Q: What does r2SCAN give for a hydrogen–hafnium defect pair (H_i–Hf_Al) in theta-alumina (Cs-symmetric defect, net charge -2)?
A: The mean H–Al distance over 2 neighbors of the defect H atom in a 100-site cell with one k-point is 1.747 angstrom and the total spin magnetic moment is 0 Bohr magnetons.